Calculated properties

With HSE06, we obtain for a hexagonal BaMo3Te3(0001) slab [P63/m] (film 4.6 angstroms in thickness) a calculated band gap of 1.61 eV.
With HISS, we obtain for La3AuZn2 [P4/mmm] a calculated band gap of 0.00 eV.